Simulation summary

According to r²SCAN, LiMgLaPd2 (I-4m2) has a formation enthalpy of -0.63 eV/atom. According to mBJ, Mg4SSe3 (Pm-3m) (+0.8% uniaxial strain along [110]) has a calculated minimum vertical band gap of 2.852 eV. According to HSE, Mg3Se2Te (Imm2) (remark: without LO-TO splitting) has a highest-frequency Γ mode without LO–TO splitting of 293 cm-1. At the HISS level, KAuSe2 (P4/mbm) (biaxial ε∥ = -2%, (100) plane) shows a calculated minimum vertical band gap of 2.410 eV, an E_strained − E_unstrained of 4.990 meV atom⁻¹ and a mean in-plane stress σ∥ (positive = tensile) of -1.442 GPa. According to PBEsol+DMFT, delafossite PdCoO2 (R-3m) (-1.2% biaxial strain in the (0001) plane) has a largest long-lived d-shell local moment in the paramagnetic state of 0.075 μ_B, a maximum short-time (τ = 0) d-shell moment of 1.028 μ_B and a quasiparticle mass enhancement of 1.227. According to WC, RbAlSi (P-6m2) (remark: without LO-TO splitting) has a highest-frequency Γ mode without LO–TO splitting of 436 cm-1. According to LDA, In2Ga3P4Sb (Cm) has a formation enthalpy of -0.26 eV/atom. At the HSE level, LiAgF2 (P63/mmc) shows a formation enthalpy of -2.05 eV/atom. According to r²SCAN, Li2PbGeTe4 (I-42m) has an average electron effective mass of 0.94 m0. At the B3PW91 level, SrCO3 (Imm2) shows a calculated E_gap of 6.67 eV. At the GGA-PBEsol level, Ag2Pt5 (I4/mmm) shows a formation enthalpy of 0.00 eV/atom. At the GGA-PBEsol level, VFe2Cu (I-4m2) (remark: doubtful) shows an elastic constant C12 of 196.0 GPa, an elastic constant C13 of 174.5 GPa, an elastic constant C33 of 242.3 GPa, an elastic constant C44 of 134.1 GPa, a largest on-site spin moment of 1.873 μ_B and a ν_VRH of 0.335.